{"formula": "an N dangling bond (backed by three Ga) with added H near the interface of Si3N4 on the polar faces of GaN", "case": "1.0 Å into the GaN from interface 2, the N face, (000-1), of GaN against Si3N4", "xc": "HSE06 hybrid DFT", "remark": "one site in one model; the defect moves or rebonds away from this site; a lower structure may be missing; not checked against measurements", "passivation reaction energy (negative if exothermic) exchanging atoms with H2 molecules (Fermi level at mid-gap of GaN) [eV]": -1.24}